DFT results

We ran r2SCAN meta-GGA on a Ti atom (bonded to 4 N at 1.93 to 2.19 Å and 1 C at 2.08 Å; bonded to the added C; 0.3 Å into the electrode from the electrode's outer plane) at C on O's site (1.0 Å outside the electrode's outer plane) in a stack of monoclinic HfO2(010) between TiN(001) electrodes with 7.5 more O per nm² (remark: one small model of the interface; includes a wider rearrangement of the stack; atoms move off their sites) and found that its Bader charge of Ti (ground state) is 1.90 e. We ran r2SCAN meta-GGA on the complex formed by a F atom occupying an O lattice site and a Ti atom occupying a Hf lattice site in HZO (HfZrO4) (Pc) (polar orthorhombic phase, Hf and Zr in alternate (001) planes, charge +1, on the O site with 2 Hf at 2.04 to 2.13 Å and 1 Zr at 2.17 Å, atom: Ti with 6 O at 1.87 to 2.25 Å and 1 F at 2.34 Å, part of the defect) and found that its Bader charge of Ti (ground state) is 2.32 e. We ran r2SCAN meta-GGA on Be on Al's site next to Ti on Al's site in wurtzite AlN (P63mc) (charge 0, atom: Ti with 4 N at 1.88 to 1.97 Å, part of the defect) and found that its Bader charge of Ti (ground state) is 2.00 e. When a Ti atom occupying a Ta lattice site in tetragonal N5 Ta4 (I4/m) is calculated with r2SCAN meta-GGA, the Bader charge of Ti is 1.81 e, the magnetic moment of Ti is 0 μB, the relaxation volume is -1.7 Å³ and the shortest Ti-N distance is 2.02 Å. When interstitial Ti in amorphous La2O3 (in the +4 charge state, mean over the most stable site of each cell) is calculated with r2SCAN meta-GGA (remark: a learned potential made the glass), the Bader charge of Ti is 2.25 e and the net spin moment is 0.0 μB. We ran r2SCAN meta-GGA on a Ti interstitial in tetragonal N3 Nb4 (I4/mmm) and found that its Bader charge of Ti is 0.87 e, its magnetic moment of Ti is 0 μB, its relaxation volume is 15.9 Å³, its shortest Ti-N distance is 2.18 Å and its shortest Ti-Nb distance is 2.29 Å. When a surface Ti atom (bonded to 5 O, and to O of the adsorbate; 1.0 Å below the adsorbate-free surface's top heavy atom) beside the adsorbed product of the step H2O → OH* + H* (H2O dissociates at a bond to H) on bare rutile TiO2(110) (coverage 0.87 per nm²) is calculated with r2SCAN on r2SCAN+rVV10 geometries (remark: the product may have lower forms; less sure, as electrons probably drifted into a level that the hole pulls down), the Bader charge of Ti (with the core hole, counting its charge) is 2.12 e. We ran r2SCAN meta-GGA on one added atom of titanium in orthorhombic iridium monosilicide (IrSi) (Pnma) (kick-out configuration on an Ir site) and found that its Bader charge of Ti is 1.61 e, its magnetic moment of Ti is 0 μB, its relaxation volume is 23.2 Å³, its shortest Ti-Ir distance is 2.55 Å and its shortest Ti-Si distance is 2.62 Å. When a surface Ti atom (bonded to 5 N, and to In of the adsorbate; 0.1 Å below the adsorbate-free surface's top heavy atom; one of 2 alike) beside the adsorbed product of the step InMe2* → InMe* + Me* (earlier: InMe3 dissociates at its bond to Me) on TiN(100) (clean surface) (adsorbed at a surface density of 0.86 × 10¹⁴ per cm²) is calculated with r2SCAN on r2SCAN+rVV10 geometries (remark: the program warned about the relaxation's electronic state; the product may have lower forms), the Bader charge of Ti (ground state) is 1.76 e, the Bader charge of Ti (with the core hole, counting its charge) is 1.38 e and the range of the initial-state Ti 2p3/2 shifts over the like atoms (highest less lowest) is 0.18 eV. We ran r2SCAN on r2SCAN+rVV10 geometries on a Ti atom (in C9H21O3Ti; bonded to 3 O, and to 2 O of the surface) of the adsorbed product of the step O-H* + Ti(OiPr)4 → O-Ti(OiPr)3* + iPrOH on (0001) face of wurtzite-structure ZnO after hydroxylation, carrying 5.6 OH bridges per nm² (adsorbed at a surface density of 0.92 × 10¹⁴ per cm²) (remark: the slab has an unscreened polarization field; the product may have lower forms) and found that its Bader charge of Ti (ground state) is 2.23 e, its Bader charge of Ti (with the core hole, counting its charge) is 2.02 e and its adsorbate's gain of Bader electrons with the core hole (which overstates the charge transfer) is 0.54. We ran r2SCAN meta-GGA on Ti_i migration in hexagonal molybdenum monocarbide (MoC) (P-6m2) and found that its Bader charge of Ti (in the lowest state) is 1.53 e, its magnetic moment of Ti (in the lowest state) is 0 μB, its relaxation volume (in the lowest state) is 17.6 Å³, its shortest Ti-C distance (in the lowest state) is 2.04 Å and its shortest Ti-Mo distance (in the lowest state) is 2.31 Å. We ran r2SCAN meta-GGA on a Ti atom (bonded to 5 N at 2.05 to 2.16 Å; 2.2 Å from the defect's centre; 4.3 Å into the electrode from the electrode's other outer plane) at an N vacancy (4.3 Å into the electrode from the electrode's outer plane) in a stack of amorphous Al2O3 capacitor with TiN(001) electrodes and 5.2 excess O atoms per nm² (remark: one small model of the interface; the stack has a lower, rebuilt form) and found that its Bader charge of Ti (ground state) is 1.54 e. When a Ti atom (in Br4Ti; bonded to 4 Br, and to 4 Mo of the surface) of reacted TiBr4 (split into Br2Ti (on Mo) and 2 × Br (on Mo)) on bare Mo(110) surface (adsorbed at a surface density of 0.89 × 10¹⁴ per cm²) is calculated with r2SCAN on r2SCAN+rVV10 geometries (remark: other products may be lower), the Bader charge of Ti (ground state) is 1.26 e, the Bader charge of Ti (with the core hole, counting its charge) is 0.89 e and the adsorbate's gain of Bader electrons with the core hole (which overstates the charge transfer) is 1.29. When a Ti atom (in Cl3Ti; bonded to 3 Cl, and to Si of the surface) of the adsorbed product of the step Si-H* + TiCl4 → Si-TiCl3* + HCl on Si0.5Ge0.5(100)(2×1) surface with one hydrogen atom bonded to each end of every dimer (adsorbed at a surface density of 0.82 × 10¹⁴ per cm²) is calculated with r2SCAN on r2SCAN+rVV10 geometries (remark: one random arrangement of the alloy; the product may have lower forms; less sure, as electrons probably drifted into a level that the hole pulls down), the Bader charge of Ti (with the core hole, counting its charge) is 1.42 e and the adsorbate's gain of Bader electrons with the core hole (which overstates the charge transfer) is 0.86. When a surface Ti atom (bonded to 8 Si, and to C of the adsorbate; 0.1 Å below the adsorbate-free surface's top heavy atom; one of 2 alike) beside reacted CF2 (split into CF (on Si and Ti) and F (on Ti)) on clean (001)-oriented C54 TiSi2 surface (adsorbed at a surface density of 0.64 × 10¹⁴ per cm²) is calculated with r2SCAN on r2SCAN+rVV10 geometries (remark: the thin slab distorts; the surface is metastable, as it has a lower form; other products may be lower), the Bader charge of Ti (ground state) is 1.28 e, the Bader charge of Ti (with the core hole, counting its charge) is 0.88 e and the range of the initial-state Ti 2p3/2 shifts over the like atoms (highest less lowest) is 0.05 eV. We ran r2SCAN meta-GGA on a Ti atom (bonded to 6 N at 1.77 to 2.42 Å; bonded to the added N; 0.3 Å outside the electrode's outer plane) at N on O's site (2.0 Å into the amorphous Ta2O5 from the electrode's outer plane) in a stack of amorphous Ta2O5 capacitor with TiN(001) electrodes and 5.2 excess O atoms per nm² (remark: one small model of the interface) and found that its Bader charge of Ti (ground state) is 1.99 e.